DFT results

- SiIN(CH₃)₂* dissociation to SiN(CH₃)₂* + I* on the Ti₅Si₃(0001) surface exposing both Si and Ti: RPBE//rev-vdW-DF2 (remark: the program warned about an electronic state) Ea from the adsorbed reactant 0.87 eV
- periclase (magnesium oxide), F_{O}–N_{O} pair, charge +1, spin 1/2, about C2 symmetry, nucleus: O with 6 Mg at 2.08 to 2.15 Å, 2.92 Å from the atom with the most spin, mean of 2 alike: HSE06 local p-channel spin population (PAW-sphere projection) 0.026 electrons
- gas-phase dissociative electron attachment e⁻ + Ti(C5Me5)H3 → Ti(C5Me5)H2 + H⁻: ωB97M-V//ωB97X-D3(BJ) (remark: not checked against measurements) thermochemical threshold at 0 K 1.61 eV
- a regular Si-O bond near the interface of amorphous HfO2 on amorphous SiO2, 1.3 Å into the amorphous SiO2 from interface 1, total charge 0, reaction: among the atoms of Si-O + HCl, a step that breaks Cl-H and forms O-H and Si-Cl: HISS (remark: one path at one site in one model; a more direct path may be much lower; more than one step, with one saddle converged; not checked against measurements) forward reaction barrier 2.79 eV
- amorphous In-Ga-Zn-O (In:Ga:Zn = 3:1:2), O atom (bonded to 1 In, 1 Ga and 2 Zn; 3.17 Å from the defect) at interstitial H (charge -1; as H on metal; nearest metals In at 1.9 Å, In at 2.0 Å, Zn at 2.3 Å, Zn at 2.8 Å and In at 3.2 Å): r²SCAN (remark: such values missed their lab check; a learned potential made the glass; usually not the lowest form at this charge; the sign means little, as η is near 1) C_Q(¹⁷O) -2.17 MHz, η (EFG) 0.97
- alpha-cristobalite SiO₂ (101) surface carrying 4.9 × 10¹⁴ single silanols/cm², band of the Si-O stretch of OH bonded to Ga and Si (one mode per cell) at the reacting site before the step Ga-O-H* + HfCl4 → Ga-O-HfCl3* + HCl (earlier: GaMe3 binds at O-H and loses Me as CH4, then H2O replaces the grafted group's Me with OH, releasing CH4 (twice)), 1.6 nm² supercell: GGA-PBEsol (remark: another conformer than in r2SCAN+rVV10) average length of the stretching bonds 1.691 Å
- initially unpassivated GaAs(110) with oxygen adsorbed to an areal density of 17.7 atoms/nm², surface unit cell of 1.35 nm²: r²SCAN+rVV10 (remark: a rebuilt layer, which a real surface needn't reach; this method missed its lab check on level shifts) vacuum-level shift ΔE_vac from the unmodified surface, with the slab-interior potential as reference 0.24 eV
- zinc-blende Ge₀.₅Si₀.₅, W_{Ge}, ordered structure, -2 charge state: r²SCAN + T-matrix (remark: not checked against measurements; the real, disordered material conducts heat much less well) lowest resonant phonon-scattering frequency, sharp or broad, from the scattering phase shifts 2.4 THz
- amorphous In-Zn oxide (In:Zn = 5:1), O atom (bonded to 4 In; 2.94 Å from the defect) at an O vacancy (charge +2; the missing O was bonded to 4 In; nearest metals In at 2.3 Å, In at 2.7 Å, In at 2.7 Å, In at 2.9 Å and In at 3.5 Å): HSE06 on r²SCAN geometries (remark: such values missed their lab check; a learned potential made the glass; includes a lasting rearrangement of the glass) C_Q(¹⁷O) 2.03 MHz
- cubic gold (space group Fm-3m, no. 225), V_Au at the coherent (111) twin interface: r²SCAN (VASP) relaxation volume Ω_rel in the bulk-like region distant from the fault -6.7 Å³
- reaction Ir(acac)(CO)2* + O* → Ir(CO)2* + CH3C(O)2CHC(CH3)O* on Ir(100), acac: acetylacetonate: harmonic transition-state theory on optB88-vdW//rev-vdW-DF2 (remark: the same calculation in rev-vdW-DF2 missed its lab check on barriers; only an estimate, as no saddle converged) log10 k_fwd (s⁻¹ per site, unit coverages) at 200 °C 4.4, log10 k_fwd (s⁻¹ per site, unit coverages) at 300 °C 6.0, log10 k_fwd (s⁻¹ per site, unit coverages) at 400 °C 7.2, log10 of the reverse reaction rate per site in s⁻¹ at unit coverages and 300 °C 5.6
- ordered Hf₀.₅Zr₀.₅O₂ (space group Pc, no. 7), Al_{Hf}–F_{O} pair, polar orthorhombic phase, Hf and Zr in alternate (001) planes, charge -1, spin 1/2, on the O site with 2 Hf and 1 Zr at a mean 2.11 Å, about C1 symmetry, nucleus: Zr with 7 O at 2.04 to 2.30 Å, 3.55 Å from the atom with the most spin: r²SCAN on HSE06 geometries (remark: hardly checked against measurements for such a metal; the orbital term is left out, and may be large; the isotropic part lacks core polarization; in a test radical the isotropic part was over 25% off the all-electron value) anisotropic component (A∥ − A_iso)/2 of the ⁹¹Zr hyperfine tensor 0.55 MHz
- reaction ZrCp2Cl2* + AlCl3* → ZrCp2Cl* + AlCl4* on Al-terminated D023-ZrAl3(110): harmonic transition-state theory on r²SCAN+rVV10//rev-vdW-DF2 (remark: the same calculation in rev-vdW-DF2 missed its lab check on barriers; only an estimate, as no saddle converged; further bonds break past the saddle) log10 of the reverse reaction rate per site in s⁻¹ at unit coverages and 300 °C 8.7
- shorted MIM capacitor with a wurtzite Al₀.₆₇Sc₀.₃₃N(0001) dielectric and Mo(110) electrodes, 8 cation planes thick, ordered alloy with zigzag chains of the rarer cation, bcc Mo strained to fit the film, abrupt single-domain model, with 1/3 N added for each outermost cation at its top interface, polarized away from the top interface: TASK on r²SCAN+rVV10 geometries (remark: the same calculation in HSE06 missed its lab check; an electrode reconstructed) φBn at the interface where P points from the electrode into the film 1.54 eV, electron Schottky barrier height with polarization pointing toward the interface 1.78 eV, φBp at the interface where P points from the electrode into the film 2.43 eV, hole SBH at the interface on the head side of the polarization vector 2.18 eV
- cubic copper (space group Fm-3m, no. 225), Pd impurity on the (111) surface, substitutional Pd in the topmost Cu layer midway between close-packed steps (type B, triangular microfacet), Pd–Pd spacing 7.6 Å in the step direction, unreconstructed vicinal (332) with 11.7 Å terraces: GGA-PBEsol (remark: converged only to about 0.04 eV) ΔΦ relative to the clean surface 0.06 eV
- bulk Co (space group P63/mmc), etch reaction Co(s) + Hhfac(g) → Co(hfac)(g) + 0.5 H2(g): RPBE//r²SCAN+rVV10 (remark: only r2SCAN+rVV10 has a lab check's verdict) overall ΔE per removed atom 2.39 eV
- cubic BN (F-43m) containing 1.3×10²¹ cm⁻³ substitutional Be on B sites (1.56% site fraction), neutral dopants in a periodic supercell, undoped r2SCAN lattice parameters, without SOC: TASK on r²SCAN geometries (remark: not checked against measurements) free-hole count per dopant 1
- cubic yttrium oxide (space group Ia-3, no. 206), Ca_{Y}–Zr_{Y} pair, charge -1, spin 1/2, on the Y site with 6 O at a mean 2.28 Å and the Y site with 6 O at a mean 2.28 Å, about C1 symmetry, nucleus: Y with 6 O at 2.24 to 2.39 Å, 3.8 Å from the atom with the most spin: r²SCAN on HSE06 geometries (remark: hardly checked against measurements for such a metal; the orbital term is left out, and may be large; the isotropic part lacks core polarization) ⁸⁹Y Fermi contact coupling a_iso -12.4 MHz, ⁸⁹Y uniaxial hyperfine constant (A∥ − a_iso)/2 -2.51 MHz
- hydroxylated hexagonal La2O3(0001), with 10.0 OH per nm², Ta atom (in C12H29N3Ta; bonded to 3 N, and to 2 O of the surface) of the adsorbed product of the step O-H* + Ta(NtBu)(NEt2)3 → O-Ta(NtBu)(NEt2)2* + HNEt2, coverage 0.83 per nm²: r²SCAN ΔSCF on r²SCAN+rVV10 geometries (remark: not checked against measurements; one of several forms of this termination; the surface is metastable, as it has a lower form; the product may have lower forms; less sure for a transition metal in a compound) initial-state part of the Ta 4f7/2 shift (relative to Ta bonded to 4 N in gaseous Ta(NtBu)(NEt2)3) -0.30 eV
- w-aluminum nitride, Sc_{Al}–Y_{Al} pair, charge -1, spin 1/2, about C1 symmetry, nucleus: N with 4 Al at 1.87 to 1.93 Å, 3.62 Å from the atom with the most spin: HSE06 (remark: the sign means little, as η is near 1) CQ(¹⁴N) 0.13 MHz, quadrupole asymmetry parameter 0.93
- 2H-WS2 (P63/mmc) with Ru on 4.17% of the W sites (7.7×10²⁰ cm⁻³), bulk layered crystal, periodic array of neutral dopants, at the undoped r2SCAN+rVV10 lattice, site symmetry mm2: r²SCAN+rVV10 (remark: not checked against measurements; another form is close in energy, and other methods may prefer it) mean nearest-neighbour distance of ruthenium 2.378 Å, shortest Ru nearest-neighbor distance 2.317 Å, longest Ru nearest-neighbor bond length 2.409 Å, Ru off-center displacement 0.27 Å, avg. NN bond length of the replaced host atom (undoped) 2.409 Å, direction-averaged linear strain of the lattice at zero stress 0.022 %
- monoclinic zirconia, Cl_{O}–Y_{Zr} pair, charge -1, spin 1/2, on the O site with 3 Zr at a mean 2.09 Å, about C1 symmetry, nucleus: Zr with 7 O at 2.06 to 2.29 Å, 5.56 Å from the atom with the most spin: HSE06 (remark: hardly checked against measurements for such a metal; much of the isotropic part may be the PAW potential's error; the isotropic part is numerically unsure by about 3 MHz; the orbital term is left out, and may be large; the isotropic part lacks core polarization) smallest-magnitude principal value of the ⁹¹Zr hyperfine tensor -4.93 MHz, A(⁹¹Zr) principal value (middle in magnitude) -5.70 MHz, ⁹¹Zr hyperfine interaction tensor eigenvalue of greatest magnitude -6.03 MHz
- reaction CH4* → CH3* + H* on Si-terminated tetragonal MoSi2(112) precovered with 6.5 CH3 per nm², 1.24 nm² surface supercell: harmonic transition-state theory on RPBE//rev-vdW-DF2 (remark: the surface itself rearranges; the layer has a lower arrangement that the search missed; may include a further rebuilding of the surface; the reactant is unbound in this method, so this means little) log10 k_fwd (s⁻¹) at 200 °C -15.3, log10 k_fwd (s⁻¹) at 300 °C -10.8, log10 k_fwd (s⁻¹) at 400 °C -7.7
- TiTaN2 (space group I41/amd), F migration by the interstitial mechanism, at the highest saddle for diffusion within the (001) plane, F next to 1 Ti and 1 Ta and 2 N, host N displaced off the lattice sites: r²SCAN (remark: the real crystal is probably full of vacancies, unlike this ideal one) shortest fluorine-titanium distance 1.86 Å, shortest fluorine-tantalum distance 1.98 Å, shortest fluorine-nitrogen distance 2.01 Å, F–vacancy distance (vacancy on the nearest ideal N site) 1.25 Å, fluorine hopping distance 2.16 Å